## oxidation by aqueous H2O2 of the Si–Si bond in silicon modeled as a SiH(SiH3)(OH)–SiH3 cluster, concerted oxidation with 3 additional explicit waters, etchant concentration 1 mol L⁻¹
r²SCAN-D4/SMD//B3LYP-D4 results
remark: this method missed its lab check
Gibbs energy change ΔG for forming the prereaction complex from the separated reactants at 25 °C: 17.6 kJ/mol
Gibbs energy of the transition state relative to the separated reactants (2 Si-O bonds form, Si-Si breaks, O-O breaks and 2 H transfers, 25 °C): 63.5 kJ/mol
G(product complex) − G(separated reactants) at 25 °C: -503.6 kJ/mol

## gas-phase ion-pair formation e⁻ + ZnMe2(NHMe2) → ZnMe(NHMe2)⁺ + CH3⁻ + e⁻
B2GP-PLYP-D3(BJ)//ωB97X-D3(BJ) results
remark: not checked against measurements
E_th (thermochemical, 0 K): 7.84 eV

## single Cu adatom on Cu(100) with 25% of the surface-layer atoms replaced by Co
GGA-PBEsol results
remark: the same calculation in r2SCAN+rVV10 missed its lab check on metal adatoms; the added element's arrangement is assumed
adsorption energy referenced to the isolated gas-phase atom (negative if bound): -3.490 eV

## Se + Y system (two neutral atoms in free space), vs. E_cm, classical scattering on the repulsive part of V(r), lowest state found
scalar-relativistic r²SCAN results
remark: not checked against measurements
cross section for momentum transfer at an energy of 100 eV: 4.70 Å²
cross section for momentum transfer at an energy of 300 eV: 2.85 Å²
cross section for momentum transfer at an energy of 1000 eV: 1.50 Å²
cross section for momentum transfer at an energy of 3000 eV: 0.794 Å²

## O vacancy close to the Al0.25Ga0.75N(0001)/Al2O3 interface, interface 1 between Al0.25Ga0.75N (Ga face, (0001)) and amorphous Al2O3, 4.8 Å into the Al2O3, 3 Al nearest neighbours, E_F at VBM (Al0.25Ga0.75N), with respect to O2 molecules
r²SCAN results
remark: one site in one model; not checked against measurements
ΔE_f, charge state +1: 4.65 eV
ΔE_f, charge state 0: 6.70 eV

## diamond cubic Si, Te(Si) center, total spin moment of 1 μB in the +1 charge state and 0 μB in the 0 charge state
DD-r²SCAN results
remark: such barriers missed their lab check, and real ones can be far lower
Marcus barrier for electron capture in charge state +1: 0.43 eV

## amorphous indium gallium zinc oxide with an atomic ratio of In:Ga:Zn = 2:1:2, interstitial H (charge 0; as H on metal; nearest metals Zn at 1.7 Å, Zn at 2.0 Å, In at 3.1 Å, Ga at 3.1 Å and Zn at 3.3 Å)
r²SCAN results
remark: not checked against measurements; a learned potential made the glass; the structure isn't a minimum in HSE06; this form is never the stable one in HSE06
standard deviation of the full EPR spectrum due to In, Ga and H hyperfine splittings: 15.4 mT
standard deviation of the full EPR spectrum due to In, Ga and H hyperfine splittings excluding the largest-contributing nucleus: 7.9 mT
spin delocalization (participation ratio, fraction of the ~160-atom cell): 0.041

## clean ruthenium (0001) surface, H2 adsorbed on a full inhibitor layer of 3-hexyne (bound by hexyne → C6H9* + ½ H2; 3.2 per nm²), 1.57 nm² periodic slab model
RPBE//r²SCAN+rVV10 results
remark: r2SCAN+rVV10 missed its lab check on layers' densities and losses
molecular adsorption energy (negative if bound): 0.05 eV

## methylated amorphous SiO2 (a model of SiOCH), with 2.8 Si-CH3 and 1.4 OH per nm², reaction PhSH → SPh* + H* (by S-H scission, opening one of the surface's Si-O bonds; PhSH = benzenethiol), 1.45 nm² cell, gas at 10 Pa
transition-state theory on HSE06-D3(BJ)//r²SCAN+rVV10 results
remark: r2SCAN+rVV10 missed its lab check on sticking probabilities; one patch of a glass that a learned potential made; the saddle may be that of another motion; the slab may have a lower form; with estimated vibrations
decadic logarithm of the rate coefficient in s⁻¹ for reaction out of the adsorbed state at 250 °C: -10.0

## aluminum-doped HfO2/SiO2 on (001) silicon, mean line of the regular Si atoms inside the Si in a stack
r²SCAN ΔSCF on HSE06 geometries results
remark: one small model of the interface
Si 2p binding energy relative to the Si valence band maximum, calibrated to one measured line: 99.28 eV

## clean molybdenum (110) surface, Mo(C6H6)2 adsorbed on a full inhibitor layer of butanethiol (bound by BuSH → C4H9S* + ½ H2; 5.9 per nm²), less one molecule per cell,, 1.54 nm² periodic slab, gas held at 10 Pa
transition-state theory on r²SCAN+rVV10 results
remark: not checked against measurements; a structure isn't fully relaxed; with estimated vibrations
lg θ_eq for molecular adsorption at 250 °C, with no reactions considered: -8.2

## a-InGaZnO4 at a low density of 5.24 g/cm³, O atom (bonded to 1 In and 3 Zn; 2.81 Å from the defect) at an O vacancy holding one H (charge -1; as H on metal; the missing O was bonded to 2 Ga and 1 Zn; nearest metals Ga at 1.4 Å, Ga at 1.4 Å, Zn at 1.9 Å, Ga at 3.8 Å and In at 3.8 Å)
HSE06 on r²SCAN geometries results
remark: such values missed their lab check; a learned potential made the glass; metals trap two of the electrons, and in HSE06 such forms are almost never as stable as charge +1
¹⁷O quadrupolar coupling constant C_Q: 1.15 MHz

## amorphous In-Zn mixed oxide with a molar In-to-Zn ratio of 1:3, Zn atom (neighbours O at 1.96, 1.99 and 2.05 Å; H at 1.65 Å; nearest metal Zn at 3.02 Å; 1.65 Å from the defect) at an O vacancy holding one H (charge 0; as H on metal; the missing O was bonded to 2 In and 2 Zn; nearest metals Zn at 2.0 Å, In at 2.1 Å, In at 2.4 Å, Zn at 3.0 Å and Zn at 3.1 Å)
r²SCAN results
remark: not checked against measurements; a learned potential made the glass; the isotropic part lacks core polarization; this form is never the stable one in HSE06
isotropic part of the ⁶⁷Zn hyperfine interaction: 52.0 MHz
principal ⁶⁷Zn hyperfine coupling constant of smallest magnitude: 47.8 MHz
principal value of A(⁶⁷Zn) with the second-largest magnitude: 49.2 MHz
⁶⁷Zn hyperfine tensor eigenvalue of greatest magnitude: 59.0 MHz

## gas-phase reaction Ru(MeCp)2 → Ru(cyclo[C(CH2)CHCHCHCH])(MeCp) + H
r²SCAN-D4//PBE0-D3(BJ) results
remark: not checked against measurements
molar enthalpy of reaction at 298 K: 359.7 kJ/mol

## halite-type ZnO with cadmium replacing 25% of the host cations, fully relaxed, single Zn36Cd12O48 SQS
HSE06 on r²SCAN+rVV10 geometries results
remark: not checked against measurements
valence-band maximum relative to that of the wurtzite phase, aligned at the anions: 0.16 eV
lowest unoccupied level relative to that of the wurtzite phase, aligned at the anions: 0.10 eV

## HCO* → CH* + O* on Al/Ir-terminated IrAl(110)
optB88-vdW//rev-vdW-DF2 results
remark: the same calculation in rev-vdW-DF2 missed its lab check
transition-state energy relative to the adsorbed reactant: 1.12 eV

## ZB InAs, O(As) center, net charge +1 per defect, number density 1 x 10^20/cm^3, scattering by free charge carriers excluded
HSE06 (partly with r²SCAN force constants) + T-matrix and Boltzmann transport results
remark: the same calculation in r2SCAN missed its lab check on dopants that give free carriers; the defect's scattering is probably a little low
thermal conductivity (lattice part, 200 K): 13.2 W/mK
thermal conductivity (lattice part, 400 K): 7.94 W/mK
thermal conductivity (lattice part, 600 K): 5.75 W/mK

## α-Ga2O3, Mg(Ga) center, net charge -1 per defect, number density 1 x 10^20/cm^3, scattering by free charge carriers excluded
PBEsol (partly with r²SCAN force constants) + T-matrix and Boltzmann transport results
remark: the same calculation in r2SCAN missed its lab check on dopants that give free carriers; the defect's scattering is probably a little low
mean phonon scattering rate at 1.5 THz due solely to defect-induced IFC changes: 0.059 ns⁻¹
mean phonon scattering rate at 2 THz due solely to defect-induced IFC changes: 0.24 ns⁻¹
mean phonon scattering rate at 3 THz due solely to defect-induced IFC changes: 1.8 ns⁻¹
mean phonon scattering rate at 4 THz due solely to defect-induced IFC changes: 9.9 ns⁻¹
mean phonon scattering rate at 6 THz due solely to defect-induced IFC changes: 9.9 ns⁻¹
mean phonon scattering rate at 8 THz due solely to defect-induced IFC changes: 37 ns⁻¹

## monoclinic HfO2 [P21/c], Ru on Hf's site, charge +2, spin 1, about C1 symmetry, nucleus: Hf with 7 O at 2.03 to 2.23 Å, 3.43 Å from the atom with the most spin
PBEsol on HSE06 geometries results
Voronoi spin population of the atom: 0.004 electrons

## gas-phase reaction ZnH(OiPr) → ZnH2 + Me2CO
CCSD(T)//PBE0-D3(BJ) results
remark: not checked against measurements
reaction enthalpy change, ΔH_rxn (298 K): 106.1 kJ/mol

## CuInP2S6-type monolayer CuInP2S6, in a form with no polar shift, on its own relaxed lattice
r²SCAN+rVV10 results
remark: not checked against measurements
E_rel (reference: polar phase): 244.12 meV per 10-atom cell

## SrMoO3/t-BaTiO3 (P4mm)/SrMoO3 (001) junction with MoO2-terminated electrodes at zero bias (short circuit), 17 cation planes thick, ending in BaO, cubic perovskite SrMoO3 strained to fit the film, abrupt single-domain model, planes counted from the interface that the polarization points away from
r²SCAN+rVV10 results
remark: not checked against measurements
layer-resolved out-of-plane cation–anion polar shift (cation layer 1): 0.11 angstrom
layer-resolved out-of-plane cation–anion polar shift (cation layer 2): 0.10 angstrom
layer-resolved out-of-plane cation–anion polar shift (cation layer 3): 0.10 angstrom
layer-resolved out-of-plane cation–anion polar shift (cation layer 4): 0.10 angstrom
layer-resolved out-of-plane cation–anion polar shift (cation layer 5): 0.09 angstrom
layer-resolved out-of-plane cation–anion polar shift (cation layer 6): 0.10 angstrom

## amorphous Al2O3 surface bearing 7.2 OH groups per nm², tetrakis(dimethylamido)molybdenum adsorbed on a full inhibitor layer of (dimethylamino)trimethylsilane (bound by SiMe3(NMe2) + H* → SiC3H9* + C2H7N; 2.7 per nm²), 1.11 nm² periodic slab model
r²SCAN+rVV10 results
remark: one patch of a glass that a learned potential made; the slab has a lower form
nearest molecule-to-inhibitor H-H distance: 2.27 angstrom
h(Mo) of the precursor above the uppermost heavy atom of the unperturbed layer: 2.4 angstrom
net molecular charge in the adsorbed state (Bader partitioning): 0.00 e

## 5-layer stack of WSe2 in AbA BaB AcA CaC AcA stacking, stacking order: bottom → top, anions: uppercase
r²SCAN+rVV10 results
remark: not checked against measurements
conduction band minimum at 0.53 of the way along Γ–K relative to the top vacuum level: -3.858 eV
share of the CBM partial charge density in layer 1 from the bottom: 15 %
share of the CBM partial charge density in layer 2 from the bottom: 31 %
share of the CBM partial charge density in layer 3 from the bottom: 27 %
share of the CBM partial charge density in layer 4 from the bottom: 20 %
share of the CBM partial charge density in layer 5 from the bottom: 7 %